Task: estimate the rev-vdW-DF2 result for the reaction Ni(iPr-amd)* → Ni* + iPr-amd* on Ni/Si-terminated NiSi(010) (axes b < a < c) (iPr-amd: N,N'-diisopropylacetamidinate).
Answer: Ni-N distance in the transition state (breaking bond) 3.81 Å, magnitude of the transition state's imaginary frequency (rigid slab) 46 cm-1, net Bader charge on the adsorbate in the transition state -1.11 e and zero-point correction to the forward barrier -0.03 eV